DFT results

Si: silicon with 3 Si removed, in charge state −2, structure e8e39d by PBEsol => energy difference ΔE with respect to the starting configuration -1.34 eV